Task: estimate the PET-OMat-S (machine-learned potential) result for Mo2VTiN4 (space group P-6m2, hexagonal).
Answer: ΔEf -0.94 eV atom⁻¹

Q: What does GGA-PBEsol give for SnPd3Mg2 (space group C2/m, monoclinic)?
A: The computed band gap is 0.00 eV.

Q: What does r²SCAN+SOC give for a neutral native Au interstitial (Au_i) in Au8Pd4Ca (space group C2/m, monoclinic) (simulation box of 26 atoms)?
A: The mean density of states in a window of roughly ±0.4 eV centred on EF is 0.363 states/eV per atom.

Task: estimate the TASK result for RhTaP (space group Pnma, orthorhombic).
Answer: mean density of states in a window of roughly ±0.4 eV centred on EF 0.504 states/eV per atom

Q: What does LDA give for Pd2Sb (space group Cc, monoclinic)?
A: The mean density of states in a window of roughly ±0.4 eV centred on EF is 0.314 states/eV per atom.

Q: What does r²SCAN give for GaY2Te (space group R-3m, rhombohedral)?
A: The mean density of states in a window of roughly ±0.2 eV centred on EF is 0.402 states/eV per atom, the average electron speed at the Fermi level is 5.348 10⁵ m/s, the Voigt–Reuss–Hill shear modulus is 30.18 GPa, the Young's modulus (Voigt–Reuss–Hill average) is 77.80 GPa, the second-order elastic constant C11 is 94.42 GPa and the second-order elastic constant C12 is 37.63 GPa.

Q: What does HISS give for the (110) surface of InZnScMg (space group F-43m, cubic) (7.2 Å thick layer)?
A: The mean density of states in a window of roughly ±0.2 eV centred on EF is 0.448 states/eV per atom.

Q: What does GGA-PBEsol give for Ga-site Zn (ZnGa) (14-fold site) in Ga3RuSc (space group Pm-3m, cubic) (substitution level 1/18)?
A: The mean density of states in a window of roughly ±0.4 eV centred on EF is 0.370 states/eV per atom.

Q: What does HISS give for Zr2TaNbNi4Ge8 (space group I4mm) (remark: doubtful: a missing or small moment may come from starting with too little spin, or none)?
A: The mean density of states in a window of roughly ±0.4 eV centred on EF is 0.471 states/eV per atom.

As measured, ScYS3 (orthorhombic, Pna21) has a density of 3.63 g/cm³ (single crystal, X-ray density).
Q: What does r²SCAN give for ScYS3 (space group Cmcm, orthorhombic)?
A: The ρ is 3.686 g/cc, the avg. NN distance rNN is 2.588 Å, the a-axis length is 3.721 Å, the lattice constant b is 12.12 Å, the c-axis length is 9.196 Å and the average bond length from Sc to its 6 closest atoms is 2.573 Å.

Q: What does r²SCAN give for O-site P (PO) (site 2 of 4) in SnTi3O8 (space group P2, monoclinic) (substitution level 1/16)?
A: The computed widest DOS gap near the Fermi level EF is 1.123 eV and the computed HOMO-LUMO energy gap ΔEHL is 0.000 eV.

Task: estimate the EAM (force field) result for Al2Ag3Au3 (space group P-62m, hexagonal).
Answer: lowest Γ-point phonon frequency excluding acoustic modes (imaginary reported as negative) 29.96 cm^-1